(110) HfTa2Mn3 surface (P4/mmm, tetragonal), film 6.5 angstroms in thickness / r2SCAN meta-GGA / net magnetic moment 0.80 μB/atom
IrF4 (Fdd2), (100) surface, 14.0 Å film / DFT-LDA (remark: doubtful: the smearing may have much effect on the result) / net magnetic moment 0.31 μB/atom
(0001) V3Se4 surface (P6_3/m, hexagonal), film 8.3 angstroms in thickness / r2SCAN meta-GGA / net magnetic moment 1.00 μB/atom
NdBi2O4I (P4/mmm) / PBEsol+SOC / net magnetic moment 0.36 μB/atom
RuGaO4, (001) film, ~8 Å thick ({101} of the parent tetragonal lattice) / DFT (PBEsol) / net magnetic moment 0.06 μB/atom
Rb2NiBi2 (Cmcm, orthorhombic) / HSE06 hybrid DFT / net magnetic moment 0.00 μB/atom
(010) Cs2K2OsO4 surface (C2/m, monoclinic), film 9.6 angstroms in thickness / HISS / net magnetic moment 0.22 μB/atom
(010) Sc3Mn2PdGe3 surface (Amm2, orthorhombic), film 16.9 angstroms in thickness / HSE06 hybrid DFT (remark: not the ground state) / net magnetic moment 0.92 μB/atom
(0001) Cr3Fe surface (R-3m, rhombohedral), film 6.4 angstroms in thickness / r2SCAN meta-GGA (remark: doubtful) / net magnetic moment 0.81 μB/atom
Co2Ni2Cu3 (R-3m), (0001) surface, 14.3 Å film / r2SCAN meta-GGA / net magnetic moment 0.77 μB/atom
FeGa2Al6 (P-62m) / MS-B86bl / net magnetic moment 0.05 μB/atom
(110) Cs2MnCl6 surface (Fm-3m, cubic), film 7.2 angstroms in thickness / HSE06 hybrid DFT / net magnetic moment 0.33 μB/atom